Simulation summary

α-alumina [R-3c], aluminum-site antimony, charge -1, spin 1/2, about C3 symmetry, nucleus: Sb with 3 O at 2.08 Å, part of the defect and with the most spin
functional: HSE06
remark: the isotropic part lacks core polarization
antimony-121 hyperfine interaction tensor eigenvalue of least magnitude: 926 MHz
antimony-121 hyperfine interaction tensor eigenvalue of second-largest magnitude: -1095 MHz
¹²¹Sb principal hyperfine coupling constant of largest magnitude: -1095 MHz

β-silicon nitride, nitrogen-site antimony, charge +1, spin 1/2, on the N site with 3 Si at a mean 1.74 Å, about Cs symmetry, nucleus: Sb with 3 Si at 2.41 to 2.61 Å and 2 N at 2.69 Å, part of the defect and with the most spin
functional: HSE06
remark: this charge is never the stable one; the isotropic part lacks core polarization
antimony-121 hyperfine interaction tensor eigenvalue of least magnitude: -362 MHz
antimony-121 hyperfine interaction tensor eigenvalue of second-largest magnitude: -368 MHz
¹²¹Sb principal hyperfine coupling constant of largest magnitude: 732 MHz